## Ba2Pt5Pd5 (space group No. 65), -2.25% (001) biaxial strain
DFT-LDA results
density of states within about 0.4 eV of the Fermi level: 0.718 states/eV per atom

## InAl2AsBi2 (space group Cm)
PET-OMAD-S (machine-learned potential) results
remark: without LO-TO splitting
top optical phonon: 322 cm-1

## ZrTiSnSe6, sheet, -1.2% biaxial strain in its plane
MACE-MPA-0 (machine-learned potential) results
energy relative to the unstrained cell: 2.578 meV/atom
mean in-plane stress, positive in tension: -0.852 N/m

## Na5Fe2Cr5O12 (space group No. 5)
PBE+U results
net moment: 0.12 μB/atom

## SbGaNAs (space group Pm)
PET-OMat-S (machine-learned potential) results
energy of formation: 0.14 eV/atom

## Ti3CN2 (space group No. 164), in the unit cell of Hf3CN2
GGA-PBE results
resistivity times mean free path, ρλ (along c): 10.80 10⁻¹⁶ Ω m²

## ReTe2 (space group No. 160), external pressure of 1.5 GPa
GGA-PBE results
density of states at the Fermi level: 0.886 states/eV per atom
mean Fermi velocity: 2.246 10⁵ m/s

## face-centered cubic Pt, external pressure of 4 GPa
GGA-PBEsol results
density of states within about 0.2 eV of the Fermi level: 1.747 states/eV per atom
mean Fermi velocity: 4.405 10⁵ m/s

## TiHfCN (space group I-4m2)
r²SCAN results
energy of formation: -1.57 eV/atom

## wurtzite GaN (space group P63mc)
GGA-PBE results
energy of formation: -0.40 eV/atom
measured: formation enthalpy = -37.7 kcal/mol (N2 equilibrium pressure)

## CsNaH2O2 (space group No. 6)
HSE06@PBE results
calculated smallest direct gap: 4.318 eV

## Fe2PtNi (space group No. 65), -2% (010) biaxial strain
GGA-PBEsol results
longest distance from Fe to its first shell of neighbours: 2.591 Å
strain normal to the (010) plane: 1.898 %